Simulation summary

When AgAlSe₂(110) (I-42d) grown on AgInS₂(110) (I-42d), fit 3 is calculated with r²SCAN+rVV10, the interfacial work of separation is 0.61 J m-2, the closest atomic contact across the interface is 2.30 Å and the potential step due to the interface dipole is 0.14 eV.